First-principles data

Within DFT-PBEsol, the scandium copper iron sulfide ScCuFe₂S₄ [P4/mmm] is found to have a N(E) within ~0.2 eV of EF of 0.582 states/eV per atom, a spin polarization P close to the Fermi level of 6.87 % and a highest spin moment of any atom of 2.263 μ_B. Within DFT-PBE, the hafnium nickel silicide HfNi₂Si₂ [I4/mmm] (external pressure of 6 GPa) is found to have a cell volume per atom of 13.2 Å3/atom. Within DFT-PBEsol, MoGe [P213] (on the lattice of RuGe) is found to have a mean NN distance of 2.441 angstrom and an average distance from the Mo site to its 4 nearest neighbors of 2.529 angstrom. Within PET-OMat-S+D3(BJ) (machine-learned potential), Y3Sc4N7 [C2/m] (-3.6% biaxial strain in the (001) plane) is found to have a cell volume per atom of 11.9 Å3/atom. Within MS2, InGaNAs [R3m] (remark: doubtful) is found to have a Fermi-surface average of vF of 3.869 10⁵ m/s. Within AM05, a sheet of Nb₄SiS₄ (remark: doubtful) is found to have a WF of 5.33 eV. chalcopyrite LiInTe₂ [I4̄2d] was studied in HSE06@PBE, where its computed energy band gap equals 2.14 eV. Experiment gives LiInTe2 (I-42d) a band gap of 1.5 eV (tetragonal, direct). K2Te [Fm-3m] (at 4 GPa) was studied in DFT-HSE06, where its computed energy band gap equals 3.31 eV.